Simulation summary

HSE06 with spin-orbit coupling run on Bi2SbSe3 (P-3m1, #164) finished: HSE06+SOC band gap = 0.00 eV, E_inv (HSE06, negative for inverted bands) = -0.19 eV
a test of r2SCAN+U+rVV10's magnetic order (no splitting calculated) run on WVNaI6 (P4_2/m, #84) (remark: not an altermagnet, but too close in energy to one to be ranked) finished: average altermagnetic spin splitting (HSE06) = 0.000 eV
r²SCAN run on Hf2Nb2Fe4Ge3Si4 (Cmm2), (001) surface finished: surface energy σ = 0.95 J/m²
r²SCAN run on Co2Be (I4/mmm), (105) surface finished: work function Φ = 4.63 eV
HSE run on Cs2CeO3 (Cmc21) finished: calculated Eg = 4.01 eV
r2SCAN+U run on Re2Cr2LiF15 (P6_322, #182) finished: bulk modulus B = 29 GPa
r²SCAN run on Fe2MoW (R3m, #160) finished: largest atom-resolved magnetic moment = 2.68 μ_B, spontaneous magnetization = 0.39 T, Fermi-level spin polarization magnitude = 6 %, energy of the lowest non-ferromagnetic order relative to the ferromagnetic state = -33 meV per magnetic atom
r2SCAN+DMFT at 600 K with J = 0.5 eV and a fixed double counting run on RuCoCrSi (F-43m, #216), j: 0.5, double counting: fixed, bands: r2scan, kelvin: 600 finished: DMFT magnetic-ion character of the band-edge states (lesser of the two edge values, 0 if there is no gap or a broad band defines it) = 0.00 %
r²SCAN run on Al2Mn2O7 (P2/m, #10) finished: heat of formation = -2.58 eV per atom
r2SCAN+U run on CoCuB2O5 (P2_1/c, #14) finished: largest atom-resolved magnetic moment = 2.57 μ_B, spontaneous magnetization = 0.26 T, energy of the lowest non-ferromagnetic order relative to the ferromagnetic state = -6 meV per magnetic atom
r2SCAN+U run on Mo6Al4O15 (R-3c, #167) finished: calculated Eg = 3.43 eV
GGA-PBEsol run on V8ReGe (P2/m), (21-1) surface finished: work function Φ = 4.75 eV